According to r²SCAN, Ba$_{7}$YAu$_{2}$Ga$_{2}$ (Imma, #74) (dopants far apart) has a minimum distance between the two yttrium atoms of 5.071 angstrom.

According to r²SCAN, YIn$_{7}$P$_{8}$ (Fmmm, #69) (dopants on nearby sites) has a minimum distance between the two yttrium atoms of 3.987 angstrom.

According to r²SCAN, YMg7C8N16 (C2/m) (close pair) has a minimum distance between the two yttrium atoms of 3.212 angstrom.